Relaxed structures from a DFT study of interstitial C near the interface of nitrided SiO2 on the polar faces of 4H-SiC

They can include metastable forms and reference structures, such as a clean host or a free molecule. Learned potentials proposed many of the starting structures, and made any amorphous part.

A periodic cell (C84H3N13O62Si122, charge +2), relaxed in r2SCAN:
284
Lattice="11.0972 0 0 -0.4268 11.089 0 -0.4669 -0.38 26.8402" pbc="T T T"
C 7.986 0.694 0.512
C 2.019 2.058 0.701
C 6.341 6.516 0.736
C 3.279 7.288 0.68
C 0.203 7.949 0.672
C 10.128 2.938 0.777
N 4.992 1.372 0.89
C 1.211 5.058 0.856
N 8.37 8.785 0.881
N 5.4 9.566 0.857
N 2.441 10.249 0.939
N 10.538 10.97 0.89
N 7.089 3.605 0.957
N 4.188 4.282 0.961
N 9.247 5.826 0.998
Si 7.099 10.004 1.224
Si 1.571 0.326 1.34
Si 9.724 1.134 1.266
Si 6.673 1.887 1.269
Si 3.747 2.586 1.319
Si 5.022 7.851 1.253
Si 1.986 8.548 1.315
Si 10.041 9.287 1.277
Si 4.129 10.751 1.332
Si 0.761 3.33 1.404
Si 8.78 4.141 1.39
Si 5.837 4.784 1.398
Si 2.938 5.517 1.407
Si -0.161 6.252 1.447
Si 8.045 7.075 1.392
C 1.57 0.38 3.245
C 9.676 1.129 3.196
C 6.697 1.808 3.169
C 3.716 2.584 3.241
C 4.989 7.773 3.187
C 1.985 8.496 3.222
C 10.119 9.241 3.203
C 7.124 10.016 3.175
C 4.131 10.726 3.237
C 0.751 3.332 3.286
C 8.849 4.094 3.275
C 5.846 4.841 3.281
C 2.877 5.562 3.287
C -0.122 6.291 3.308
C 7.977 7.046 3.275
Si 6.265 0.113 3.84
Si 8.391 2.368 3.764
Si 5.445 3.096 3.778
Si 6.698 8.285 3.843
Si 3.7 8.998 3.845
Si 8.828 10.482 3.822
Si 3.282 0.864 3.866
Si 0.29 1.608 3.864
Si 2.463 3.826 3.891
Si 10.56 4.565 3.896
Si 7.553 5.306 3.914
Si 4.574 6.069 3.879
Si 1.586 6.787 3.894
Si 9.684 7.539 3.891
Si 0.716 9.738 3.86
C 7.024 3.145 5.243
C 8.813 10.489 5.744
C 6.25 0.085 5.77
C 3.291 0.871 5.775
C 0.254 1.622 5.77
C 8.251 2.406 5.757
C 5.592 3.066 5.763
C 2.491 3.82 5.788
C 10.57 4.575 5.788
C 7.58 5.39 5.813
C 4.575 6.068 5.78
C 1.59 6.785 5.792
C 9.696 7.555 5.787
C 6.689 8.281 5.765
C 3.699 8.991 5.764
C 0.726 9.744 5.766
Si 1.561 0.371 6.401
Si 9.687 1.066 6.425
Si 3.703 2.559 6.443
Si 0.747 3.334 6.412
Si 8.878 4.198 6.442
Si 2.876 5.565 6.42
Si -0.119 6.325 6.414
Si 7.996 7.105 6.436
Si 4.99 7.793 6.421
Si 2 8.508 6.423
Si 10.124 9.268 6.415
Si 7.125 9.968 6.415
Si 4.108 10.694 6.42
Si 5.874 4.939 6.458
Si 6.648 1.651 6.586
C 1.581 0.372 8.277
C 9.674 1.114 8.278
C 3.749 2.603 8.294
C 0.74 3.341 8.284
C 8.829 4.089 8.283
C 5.85 4.821 8.313
C 2.88 5.563 8.293
C -0.133 6.313 8.287
C 7.985 7.057 8.322
C 4.991 7.778 8.309
C 2.003 8.512 8.319
C 10.117 9.269 8.306
C 7.124 9.994 8.307
C 4.133 10.723 8.314
C 6.7 1.847 8.377
Si 2.029 2.081 8.901
Si 10.103 2.843 8.883
Si 1.165 5.102 8.903
Si -0.112 -0.105 8.95
Si 7.997 0.605 8.986
Si 4.972 1.347 8.99
Si 7.135 3.605 8.963
Si 4.139 4.335 8.966
Si 9.274 5.823 8.954
Si 6.276 6.565 8.965
Si 3.285 7.282 8.969
Si 0.292 8.027 8.965
Si 8.417 8.778 8.964
Si 5.416 9.491 8.966
Si 2.421 10.232 8.969
C 10.087 2.839 10.722
C -0.109 -0.091 10.846
C 2.048 2.073 10.753
C 7.14 3.6 10.839
C 1.166 5.11 10.757
C 9.273 5.803 10.843
C 6.275 6.547 10.847
C 8.415 8.784 10.846
C 7.991 0.632 10.856
C 4.988 1.365 10.858
C 4.149 4.33 10.862
C 3.279 7.273 10.868
C 0.278 8.021 10.866
C 5.413 9.486 10.857
C 2.422 10.232 10.872
Si 0.735 3.341 11.172
Si 1.591 0.398 11.524
Si 9.715 1.148 11.465
Si 6.7 1.874 11.47
Si 3.702 2.606 11.49
Si 8.87 4.068 11.463
Si 5.865 4.826 11.502
Si 2.844 5.545 11.51
Si -0.118 6.28 11.511
Si 7.991 7.052 11.459
Si 4.983 7.753 11.515
Si 1.983 8.498 11.506
Si 10.12 9.284 11.499
Si 7.118 9.996 11.487
Si 4.137 10.722 11.491
C 0.735 3.331 12.892
C 6.685 1.887 13.326
C 7.999 7.061 13.314
C 9.728 1.175 13.351
C 3.689 2.615 13.386
C 8.903 4.053 13.37
C 5.905 4.834 13.404
C 2.826 5.506 13.437
C 4.969 7.725 13.427
C 1.969 8.489 13.381
C 10.114 9.317 13.398
C 7.11 10.009 13.362
C 4.138 10.714 13.37
C 1.594 0.42 13.504
C -0.126 6.256 13.454
Si 0.362 1.842 13.922
Si 8.408 2.361 13.95
Si 2.214 3.74 13.912
Si -0.371 4.387 13.925
Si 7.664 5.334 13.945
Si 6.256 0.162 13.974
Si 3.336 0.891 14.03
Si 5.424 3.132 14.015
Si 9.678 7.588 13.979
Si 6.699 8.263 13.996
Si 3.683 8.985 13.95
Si 8.806 10.556 13.97
Si 4.552 5.966 14.075
Si 1.569 6.738 14.104
Si 0.72 9.745 14.093
C 0.738 3.303 15.214
H 6.707 8.252 15.475
O 3.642 0.974 15.649
O 8.392 2.195 15.583
O 7.957 5.456 15.552
O 3.487 8.949 15.568
O 8.556 10.745 15.597
N 6.304 0.416 15.709
O 4.553 5.684 15.707
N 9.502 7.784 15.682
N 5.379 3.109 15.766
N 0.738 9.432 15.832
N 1.64 6.802 15.872
Si 7.927 0.759 16.223
Si 5.06 1.471 16.321
H 0.724 3.277 16.302
Si 2.137 8.443 16.32
Si 8.993 6.324 16.452
O 10.369 5.449 16.693
Si -0.624 8.783 16.719
Si 5.015 4.503 16.755
Si 0.619 6.258 17.192
O 6.135 5.176 17.72
O 0.035 7.688 17.731
O 7.918 0.873 17.796
O 3.913 3.939 17.839
O 8.236 6.772 17.772
O 2.6 8.423 17.84
O 9.751 9.695 17.837
O 4.912 1.529 17.932
Si 6.882 6.351 18.541
O 1.169 5.655 18.611
O 5.964 7.678 18.692
O 0.298 0.644 18.827
Si 3.998 2.603 18.773
O 2.522 1.995 18.985
Si 10.017 10.475 19.228
Si 7.627 0.388 19.304
O 6.039 10.339 19.343
Si 2.48 8.854 19.381
O 2.092 10.422 19.389
Si 1.733 0.739 19.581
O 9.018 -0.225 19.811
Si 5.546 8.833 19.751
O 7.44 5.807 19.947
Si 0.693 6.372 20.032
O 3.958 8.769 20.013
O 10.152 6.214 20.12
O 1.441 7.831 20.105
O 7.409 1.739 20.157
O 4.638 2.839 20.228
O -0.368 9.796 20.556
Si 8.815 5.523 20.757
O 8.936 3.897 20.882
O 6.243 8.43 21.148
O 1.42 0.856 21.181
Si 7.928 2.713 21.356
O 1.206 5.637 21.389
Si 5.136 2.624 21.745
Si 0.217 10.656 21.824
O 6.559 3.379 21.935
O 5.421 1.07 22.14
O 8.584 6.153 22.221
O 7.58 10.432 22.157
O 8.672 1.835 22.505
Si 6.603 9.202 22.502
O 10.533 0.016 22.775
O 3.992 3.123 22.762
O 1.269 9.886 22.795
Si 8.981 0.319 22.983
Si 1.305 5.777 22.988
O 5.297 9.8 23.241
O 2.367 6.913 23.437
Si 5.269 0.23 23.511
Si 7.729 6.622 23.484
O 7.338 8.176 23.47
O 1.831 4.373 23.568
O 6.393 5.718 23.654
O -0.086 6.136 23.725
O 3.715 0.221 23.879
Si 3.191 3.665 24.039
Si 2.035 10.345 24.15
O 8.64 0.007 24.56
O 4.591 7.321 24.739
O 6.137 0.863 24.758
O 4.203 4.681 24.796
Si 5.301 5.863 24.819
O 8.631 6.53 24.808
Si 2.991 7.521 24.784
O 2.564 9.052 24.945
O 1.504 0.12 25.126
O 2.658 2.535 25.079
Si 10.126 6.055 25.07
O -0.054 2.156 25.191
O 8.263 2.371 25.339
Si 7.603 0.862 25.464
O 9.988 4.473 25.459
Si 1.425 1.648 25.65
Si 9.734 2.913 25.785
O 2.506 6.694 26.115
O -0.292 7.144 26.113
O 6.151 5.85 26.199
H 0.787 4.686 26.605

A periodic cell (C84H3N13O62Si122, charge +2), relaxed in r2SCAN:
284
Lattice="11.0972 0 0 -0.4268 11.089 0 -0.4669 -0.38 26.8402" pbc="T T T"
C 7.986 0.7 0.532
C 2.02 2.059 0.702
C 6.34 6.525 0.718
C 3.278 7.292 0.675
C 0.203 7.95 0.671
C 10.13 2.936 0.78
N 5.001 1.381 0.908
N 4.18 4.287 0.945
C 1.209 5.059 0.854
N 8.372 8.789 0.88
N 5.403 9.573 0.858
N 2.447 10.253 0.938
N 10.542 10.971 0.899
N 7.089 3.608 0.956
N 9.245 5.825 0.997
Si 5.019 7.861 1.245
Si 7.102 10.013 1.232
Si 1.574 0.327 1.344
Si 9.726 1.136 1.296
Si 6.682 1.893 1.311
Si 3.747 2.589 1.319
Si 1.988 8.554 1.312
Si 10.046 9.29 1.279
Si 4.133 10.76 1.338
Si 0.762 3.33 1.405
Si 8.784 4.131 1.391
Si 5.828 4.785 1.355
Si 2.934 5.523 1.401
Si -0.161 6.253 1.444
Si 8.046 7.081 1.366
C 1.58 0.381 3.246
C 9.677 1.138 3.212
C 6.711 1.84 3.22
C 3.711 2.601 3.24
C 5.818 4.868 3.236
C 4.983 7.786 3.183
C 1.987 8.501 3.22
C 10.121 9.236 3.206
C 7.128 10.025 3.178
C 4.138 10.739 3.239
C 0.748 3.333 3.284
C 8.848 4.086 3.275
C 2.869 5.572 3.282
C -0.125 6.29 3.306
C 7.97 7.059 3.262
Si 5.445 3.09 3.777
Si 7.557 5.313 3.797
Si 6.688 8.299 3.834
Si 3.698 9.017 3.847
Si 8.838 10.488 3.833
Si 6.273 0.13 3.853
Si 3.291 0.878 3.872
Si 0.297 1.602 3.872
Si 8.392 2.365 3.886
Si 2.452 3.837 3.888
Si 10.557 4.563 3.896
Si 4.558 6.089 3.869
Si 1.579 6.796 3.892
Si 9.682 7.533 3.885
Si 0.719 9.74 3.861
C 6.788 3.899 5.227
C 8.841 10.457 5.75
C 6.278 0.122 5.769
C 3.326 0.909 5.779
C 0.32 1.6 5.772
C 8.465 2.294 5.796
C 5.55 3.195 5.767
C 2.461 3.851 5.784
C 10.563 4.564 5.787
C 7.452 5.176 5.765
C 4.532 6.108 5.781
C 1.565 6.802 5.791
C 9.65 7.495 5.784
C 6.675 8.266 5.758
C 3.697 9.024 5.766
C 0.724 9.735 5.767
Si 1.594 0.371 6.4
Si 9.738 1.06 6.41
Si 3.689 2.625 6.441
Si 0.747 3.32 6.41
Si 8.921 4.004 6.437
Si 2.832 5.585 6.423
Si -0.137 6.299 6.416
Si 7.949 7.086 6.445
Si 4.968 7.825 6.426
Si 1.998 8.52 6.425
Si 10.114 9.242 6.413
Si 7.141 9.985 6.41
Si 4.142 10.736 6.419
Si 6.787 1.769 6.454
Si 5.696 4.973 6.585
C 1.592 0.363 8.277
C 9.702 1.091 8.282
C 6.708 1.861 8.31
C 3.747 2.614 8.293
C 0.741 3.335 8.285
C 8.827 4.087 8.28
C 2.871 5.567 8.298
C -0.137 6.305 8.287
C 7.968 7.028 8.311
C 4.986 7.784 8.313
C 2.004 8.512 8.321
C 10.12 9.25 8.303
C 7.128 9.989 8.299
C 4.141 10.73 8.31
C 5.834 4.833 8.377
Si 2.031 2.073 8.901
Si 10.107 2.823 8.883
Si 1.157 5.096 8.907
Si -0.106 -0.116 8.951
Si 8.001 0.615 8.954
Si 4.996 1.359 8.958
Si 7.14 3.585 8.962
Si 4.113 4.332 8.998
Si 9.274 5.804 8.95
Si 6.264 6.577 8.992
Si 3.279 7.287 8.976
Si 0.293 8.019 8.965
Si 8.417 8.774 8.952
Si 5.418 9.501 8.963
Si 2.432 10.234 8.968
C 10.088 2.836 10.723
C -0.104 -0.1 10.847
C 7.989 0.632 10.838
C 4.993 1.369 10.84
C 2.048 2.07 10.754
C 7.139 3.598 10.838
C 1.164 5.107 10.76
C 9.269 5.801 10.84
C 8.415 8.776 10.837
C 4.141 4.33 10.879
C 6.273 6.551 10.862
C 3.279 7.271 10.873
C 0.28 8.016 10.866
C 5.414 9.486 10.854
C 2.426 10.23 10.871
Si 0.735 3.336 11.172
Si 1.593 0.393 11.524
Si 9.714 1.141 11.456
Si 6.701 1.871 11.463
Si 3.703 2.599 11.49
Si 8.869 4.064 11.461
Si 5.864 4.823 11.507
Si 2.839 5.546 11.52
Si -0.12 6.278 11.512
Si 7.993 7.05 11.463
Si 4.981 7.758 11.522
Si 1.983 8.498 11.508
Si 10.121 9.279 11.496
Si 7.119 9.997 11.475
Si 4.14 10.727 11.483
C 0.735 3.328 12.892
C 9.727 1.171 13.345
C 6.685 1.885 13.321
C 7.999 7.059 13.316
C 3.689 2.611 13.386
C 8.903 4.05 13.369
C 5.905 4.833 13.406
C 2.824 5.505 13.444
C 4.968 7.726 13.432
C 1.968 8.489 13.382
C 10.113 9.313 13.395
C 7.111 10.009 13.353
C 4.138 10.715 13.364
C 1.594 0.417 13.503
C -0.127 6.254 13.455
Si 0.36 1.838 13.919
Si 8.408 2.358 13.946
Si 2.213 3.736 13.913
Si -0.372 4.384 13.925
Si 7.664 5.332 13.947
Si 6.257 0.161 13.969
Si 3.336 0.888 14.03
Si 5.424 3.128 14.014
Si 9.678 7.585 13.98
Si 6.7 8.265 13.995
Si 3.682 8.988 13.951
Si 8.805 10.554 13.965
Si 4.551 5.965 14.079
Si 1.568 6.739 14.107
Si 0.718 9.744 14.092
C 0.736 3.298 15.214
H 6.711 8.26 15.473
O 3.642 0.97 15.648
O 8.393 2.191 15.58
O 7.958 5.454 15.553
O 3.484 8.956 15.568
O 8.556 10.741 15.593
N 6.304 0.412 15.705
O 4.553 5.681 15.71
N 9.501 7.782 15.683
N 5.379 3.105 15.766
N 0.733 9.434 15.831
N 1.64 6.806 15.874
Si 7.927 0.755 16.22
Si 5.06 1.467 16.319
H 0.72 3.271 16.302
Si 2.134 8.449 16.321
Si 8.993 6.322 16.453
O 10.371 5.449 16.694
Si -0.627 8.783 16.719
Si 5.016 4.499 16.756
Si 0.619 6.26 17.192
O 6.135 5.174 17.721
O 0.034 7.689 17.732
O 7.917 0.87 17.794
O 3.915 3.934 17.841
O 8.235 6.771 17.772
O 2.595 8.437 17.841
O 9.747 9.694 17.838
O 4.911 1.522 17.93
Si 6.882 6.349 18.542
O 1.172 5.656 18.609
O 5.965 7.676 18.696
O 0.3 0.639 18.825
Si 4 2.598 18.774
O 2.522 1.994 18.99
Si 10.016 10.473 19.229
Si 7.627 0.387 19.303
O 6.039 10.338 19.344
Si 2.479 8.856 19.386
O 2.096 10.426 19.409
Si 1.731 0.74 19.587
O 9.017 -0.225 19.812
Si 5.546 8.832 19.754
O 7.441 5.803 19.948
Si 0.693 6.372 20.03
O 3.959 8.765 20.014
O 10.153 6.213 20.115
O 1.44 7.831 20.106
O 7.412 1.739 20.159
O 4.642 2.83 20.228
O -0.371 9.796 20.559
Si 8.817 5.522 20.756
O 8.939 3.896 20.885
O 1.406 0.863 21.185
O 6.242 8.433 21.153
Si 7.931 2.712 21.358
O 1.203 5.634 21.387
Si 5.139 2.62 21.747
Si 0.211 10.659 21.828
O 6.561 3.379 21.936
O 5.429 1.069 22.149
O 8.588 6.159 22.217
O 7.577 10.437 22.164
O 8.673 1.836 22.511
Si 6.603 9.205 22.507
O 10.528 0.011 22.785
O 3.993 3.121 22.759
O 1.269 9.891 22.793
Si 8.978 0.321 22.993
Si 1.302 5.774 22.985
O 5.298 9.8 23.251
O 2.359 6.915 23.432
Si 5.271 0.231 23.521
Si 7.732 6.625 23.479
O 7.342 8.179 23.472
O 1.832 4.372 23.565
O 6.392 5.724 23.639
O -0.089 6.131 23.724
O 3.715 0.223 23.882
Si 3.191 3.663 24.035
Si 2.034 10.349 24.149
O 8.634 0.01 24.571
O 4.586 7.325 24.722
O 6.133 0.862 24.772
O 4.205 4.683 24.789
Si 5.297 5.869 24.801
O 8.629 6.524 24.807
Si 2.986 7.523 24.777
O 2.56 9.053 24.943
O 1.503 0.122 25.125
O 2.657 2.537 25.078
Si 10.124 6.052 25.069
O -0.054 2.156 25.192
O 8.259 2.374 25.346
Si 7.599 0.865 25.48
O 9.987 4.471 25.463
Si 1.424 1.649 25.651
Si 9.733 2.91 25.789
O 2.508 6.695 26.11
O -0.294 7.143 26.111
O 6.151 5.864 26.18
H 0.784 4.684 26.603

A periodic cell (C84H3N13O62Si122, charge +3, net moment 1 μB), relaxed in r2SCAN:
284
Lattice="11.0972 0 0 -0.4268 11.089 0 -0.4669 -0.38 26.8402" pbc="T T T"
C 7.979 0.703 0.519
C 2.018 2.059 0.691
C 10.134 2.935 0.748
C 6.34 6.51 0.727
C 3.278 7.288 0.67
C 0.204 7.954 0.66
C 1.212 5.06 0.845
N 4.995 1.376 0.906
N 7.087 3.605 0.947
N 8.369 8.789 0.875
N 5.4 9.569 0.856
N 2.444 10.253 0.934
N 10.535 10.972 0.885
N 4.183 4.282 0.959
N 9.25 5.833 0.974
Si 9.725 1.137 1.24
Si 5.021 7.852 1.235
Si 7.095 10.013 1.216
Si 1.574 0.329 1.327
Si 6.667 1.894 1.29
Si 3.742 2.585 1.324
Si 8.786 4.138 1.328
Si 8.048 7.081 1.346
Si 1.99 8.554 1.303
Si 10.044 9.289 1.264
Si 4.129 10.756 1.33
Si 0.763 3.33 1.382
Si 5.827 4.774 1.385
Si 2.938 5.519 1.397
Si -0.154 6.256 1.425
C 1.568 0.379 3.234
C 9.689 1.13 3.188
C 6.693 1.848 3.217
C 3.702 2.587 3.239
C 8.853 4.093 3.218
C 4.992 7.771 3.179
C 1.988 8.501 3.215
C 10.118 9.244 3.199
C 7.125 10.024 3.174
C 4.134 10.733 3.233
C 0.744 3.335 3.27
C 5.841 4.821 3.28
C 2.878 5.563 3.28
C -0.119 6.294 3.296
C 7.984 7.061 3.257
Si 8.399 2.349 3.709
Si 6.265 0.127 3.845
Si 7.55 5.325 3.753
Si 6.691 8.292 3.829
Si 3.706 9.005 3.84
Si 8.829 10.487 3.818
Si 3.276 0.865 3.869
Si 0.303 1.61 3.853
Si 5.406 3.08 3.865
Si 2.452 3.829 3.888
Si 10.564 4.569 3.869
Si 4.574 6.068 3.873
Si 1.595 6.794 3.883
Si 9.696 7.543 3.872
Si 0.719 9.74 3.853
C 7.632 3.7 5.452
C 8.325 2.503 5.743
C 7.565 5.099 5.742
C 8.816 10.52 5.742
C 6.265 0.113 5.762
C 3.266 0.86 5.774
C 0.284 1.629 5.76
C 5.361 3.061 5.787
C 2.447 3.837 5.783
C 10.623 4.604 5.775
C 4.577 6.066 5.774
C 1.604 6.806 5.783
C 9.69 7.534 5.775
C 6.705 8.243 5.758
C 3.716 8.998 5.759
C 0.717 9.734 5.761
Si 1.57 0.358 6.403
Si 9.75 1.086 6.434
Si 3.664 2.574 6.425
Si 0.774 3.334 6.417
Si 2.862 5.565 6.419
Si -0.083 6.35 6.421
Si 4.988 7.782 6.426
Si 2.014 8.522 6.423
Si 10.12 9.279 6.417
Si 7.126 9.992 6.416
Si 4.112 10.713 6.416
Si 6.555 1.794 6.469
Si 5.704 4.783 6.468
Si 8.024 7.133 6.467
Si 9.106 4.197 6.612
C 1.573 0.367 8.277
C 9.674 1.123 8.276
C 6.702 1.862 8.31
C 3.72 2.599 8.294
C 0.736 3.341 8.289
C 5.845 4.819 8.312
C 2.877 5.564 8.291
C -0.129 6.317 8.289
C 7.98 7.027 8.314
C 4.99 7.776 8.306
C 2.005 8.516 8.316
C 10.111 9.264 8.301
C 7.121 9.992 8.296
C 4.133 10.727 8.306
C 8.843 4.1 8.36
Si 2.027 2.074 8.914
Si 10.124 2.826 8.925
Si 1.169 5.101 8.914
Si -0.113 -0.11 8.957
Si 7.977 0.62 8.959
Si 4.972 1.358 8.967
Si 7.114 3.589 8.97
Si 4.121 4.322 8.976
Si 9.292 5.84 8.999
Si 6.257 6.553 8.967
Si 3.283 7.283 8.973
Si 0.298 8.033 8.972
Si 8.41 8.786 8.961
Si 5.41 9.494 8.963
Si 2.423 10.236 8.972
C 10.09 2.835 10.745
C -0.115 -0.094 10.846
C 7.986 0.635 10.836
C 4.99 1.369 10.842
C 2.04 2.07 10.762
C 7.138 3.599 10.839
C 1.164 5.11 10.763
C 6.274 6.545 10.844
C 8.41 8.779 10.838
C 5.41 9.486 10.85
C 4.145 4.33 10.865
C 9.275 5.809 10.864
C 3.278 7.273 10.867
C 0.278 8.022 10.866
C 2.42 10.234 10.87
Si 0.739 3.34 11.19
Si 1.588 0.397 11.533
Si 9.707 1.141 11.473
Si 6.696 1.872 11.47
Si 3.701 2.602 11.492
Si 8.867 4.067 11.478
Si 5.861 4.825 11.508
Si 2.844 5.546 11.519
Si -0.113 6.284 11.53
Si 7.983 7.053 11.471
Si 4.981 7.755 11.518
Si 1.984 8.501 11.511
Si 10.117 9.281 11.502
Si 7.113 10 11.48
Si 4.136 10.726 11.487
C 0.734 3.335 12.905
C 6.683 1.887 13.323
C 7.994 7.063 13.319
C 9.724 1.172 13.354
C 3.688 2.614 13.386
C 8.9 4.053 13.378
C 5.903 4.834 13.404
C 2.825 5.507 13.441
C 4.967 7.726 13.425
C 1.967 8.49 13.38
C 10.11 9.316 13.396
C 7.108 10.011 13.353
C 4.136 10.716 13.363
C 1.59 0.419 13.504
C -0.126 6.258 13.462
Si 0.359 1.841 13.929
Si 2.215 3.74 13.922
Si -0.372 4.388 13.941
Si 6.253 0.163 13.974
Si 3.334 0.89 14.031
Si 8.404 2.359 13.956
Si 5.422 3.131 14.019
Si 7.66 5.336 13.954
Si 9.675 7.589 13.987
Si 6.695 8.268 13.999
Si 3.681 8.988 13.95
Si 8.801 10.554 13.972
Si 4.551 5.967 14.081
Si 1.57 6.741 14.113
Si 0.717 9.744 14.097
C 0.738 3.298 15.225
H 6.701 8.265 15.477
O 3.639 0.972 15.646
O 8.389 2.19 15.586
O 7.954 5.46 15.556
O 3.485 8.954 15.566
O 8.549 10.74 15.597
N 6.3 0.414 15.706
O 4.554 5.682 15.709
N 9.495 7.788 15.685
N 5.377 3.108 15.766
N 0.734 9.432 15.831
N 1.644 6.806 15.874
Si 7.922 0.754 16.228
Si 5.056 1.469 16.323
H 0.724 3.27 16.314
Si 2.137 8.449 16.325
Si 8.992 6.326 16.458
O 10.371 5.452 16.684
Si -0.627 8.786 16.724
Si 5.015 4.502 16.761
Si 0.62 6.259 17.193
O 6.137 5.175 17.72
O 0.034 7.688 17.73
O 7.911 0.867 17.8
O 3.911 3.936 17.839
O 8.236 6.772 17.778
O 2.599 8.434 17.843
O 9.75 9.7 17.839
O 4.906 1.525 17.932
Si 6.882 6.348 18.548
O 1.171 5.654 18.607
O 5.964 7.673 18.7
O 0.3 0.644 18.835
Si 3.998 2.603 18.778
O 2.523 1.997 19.003
Si 10.018 10.475 19.233
Si 7.626 0.384 19.311
Si 2.48 8.856 19.388
O 6.038 10.335 19.353
O 2.094 10.424 19.403
Si 1.733 0.74 19.594
O 9.018 -0.227 19.817
Si 5.544 8.828 19.759
O 7.444 5.799 19.951
Si 0.697 6.369 20.03
O 3.957 8.764 20.02
O 10.158 6.209 20.121
O 1.44 7.829 20.105
O 7.412 1.737 20.164
O 4.651 2.844 20.225
O -0.371 9.789 20.559
Si 8.82 5.519 20.758
O 8.943 3.894 20.89
O 1.414 0.851 21.195
O 6.239 8.424 21.158
Si 7.936 2.71 21.36
O 1.217 5.63 21.384
Si 5.144 2.623 21.742
Si 0.214 10.645 21.828
O 6.567 3.372 21.947
O 5.419 1.067 22.139
O 8.59 6.156 22.221
O 7.575 10.431 22.165
O 8.682 1.831 22.511
Si 6.599 9.2 22.508
O 10.532 -0.004 22.789
O 3.997 3.124 22.756
O 1.268 9.871 22.797
Si 8.983 0.313 22.985
Si 1.317 5.774 22.979
O 5.296 9.798 23.254
O 2.387 6.904 23.431
Si 5.263 0.229 23.508
Si 7.731 6.624 23.478
O 7.336 8.176 23.479
O 1.83 4.371 23.573
O 6.395 5.718 23.65
O -0.073 6.148 23.717
O 3.71 0.217 23.88
Si 3.194 3.661 24.03
Si 2.035 10.335 24.146
O 8.635 0.013 24.568
O 6.124 0.87 24.761
O 4.204 4.677 24.797
Si 5.303 5.854 24.812
O 8.633 6.525 24.807
O 4.598 7.317 24.767
Si 2.996 7.516 24.781
O 2.566 9.045 24.949
O 1.506 0.109 25.132
O 2.665 2.531 25.075
Si 10.131 6.058 25.051
O -0.047 2.149 25.168
O 8.257 2.383 25.333
O 10.001 4.474 25.448
Si 7.592 0.874 25.453
Si 1.43 1.642 25.632
Si 9.742 2.911 25.75
O 2.498 6.688 26.112
O -0.291 7.146 26.106
O 6.157 5.823 26.197
H 0.792 4.69 26.594
